formula  system  functional  remark  result
amorphous InGaZnO4 with 6.9 OH per nm²  band of the bend of OH bonded to two Zn (mixed with the Mo-O stretch of O bonded to Ga and Mo; one mode per cell) at the reacting site before the step O-H* + O-MoO2Cl* → (O)2MoO2* + HCl (earlier: MoO2Cl2 binds at O-H and loses Cl as HCl), 1.2 nm² cell  rev-vdW-DF2  not checked against measurements; one small patch, and a learned potential made the glass  out-of-plane IR intensity per cell 0.0 km/mol
•As(Ga2As) dangling bond near the Al2O3/GaAs(001) interface with As termination  1.6 Å into the GaAs from interface 2, the lower As-terminated (001) face of GaAs against Al2O3, total charge 0, reaction: As-H + H′2 → As-H′ + HH′  HISS  one path at one site in one model; an end point may not be fully relaxed; the path dips below its start; the path dips below its end; not checked against measurements  total-energy change from initial to final state 0.00 eV
hydrolytic cleavage of Si(CH3)3-OH (model cluster for low-k SiOCH) at its Si–O bond with the aid of H3PO4 in aqueous medium  3 additional explicit water molecules, 1 M etchant, associative mechanism  ωB97M-V/C-PCM//B3LYP-D4  this method missed its lab check  free energy of the pre-reaction complex with respect to the isolated reactants at 25 °C 29.1 kJ mol⁻¹; ΔG‡(TS1) vs. separated reactants (Si–O formation + H transfer, 25 °C) 82.9 kJ mol⁻¹; ΔG(INT) vs. separated reactants (adduct, 25 °C) 85.0 kJ mol⁻¹; G_rel of the product complex (25 °C, reference: infinitely separated reactants) 12.8 kJ mol⁻¹
a-GaZnO (Ga:Zn = 1:1)  hydroxyl's O at interstitial H (charge -1; with two electrons trapped on metals)  LAK on r2SCAN geometries  such values missed their lab check; a learned potential made the glass; some sites may ionize in a larger cell; most sites include a lasting rearrangement of the glass  mean magnitude of the nuclear quadrupole coupling constant C_Q of ¹⁷O over the 6 sites bonded to 2 Zn 6.19 MHz; mean magnitude of the nuclear quadrupole coupling constant C_Q of ¹⁷O over the 6 sites bonded to 3 Zn 4.42 MHz